First-principles data

1. rhombohedral AlBiO3: PBE+D3(BJ) (remark: doubtful) minimum pair distance r_min around Bi sites 2.361 Å